Computed values

crystal  functional  remark  E_segr vs the solute in its ground-state site in bulk Cu (<0 = bound) [eV]
intergranular diffusion of Fe along the Σ9 (221)[11̄0] symmetric tilt boundary in fcc Cu  GGA-PBEsol  the same calculation in r2SCAN missed its lab check  -0.04